| compound | space group | theory | electron effective mass m_n* (density of states) [m_e] | CB effective density of states at 300 K [cm^-3] | CB1–CB2 separation [eV] | m_h* [m_e] | effective hole mass for density of states calculations [m_e] | 300 K effective density of valence-band states N_V [cm^-3] |
|---|---|---|---|---|---|---|---|---|
| monoclinic C₆H₄N₂O₆ | P2₁/c, #14 | r2SCAN+rVV10 | 13 | 1.1e+21 | 0.00 | 3.0 | 4.9 | 2.8e+20 |